CaCdAsF [P4/nmm, tetragonal]; HSE06 hybrid DFT; complexity factor of the holes in HSE06: 3.8; hole mass in HSE06, in the lightest direction: 0.40 mₑ; least vertical distance from the holes' band to the next, near its edge, in HSE06: 0.16 eV; assured complexity factor of the holes in HSE06: 3.2; assured density-of-states mass of the holes in HSE06: 1.30 mₑ
BN(0001) [P63/mmc]/Mg3Sb2(0001) [P-3m1] interface, coincidence cell 2; r²SCAN+rVV10 with HSE06 band edges; valence offset (film less substrate): -3.68 eV; conduction offset (film less substrate): 1.32 eV
amorphous SiO2 on GaN; r²SCAN with hybrid band edges (remark: a learned potential made the glass); hole barrier: 2.93 eV [lab value: the interface of GaN with SiO2: valence band offset = 3.2 eV (GaN's edge is the higher, jet vapour deposited SiO2, F-N plot)]
ScF3(110) [Pm-3m]/P2O5(100) [Pnma] interface; r²SCAN+rVV10 with HSE06 band edges; valence offset (film less substrate): -0.621 eV; conduction offset (film less substrate): 0.565 eV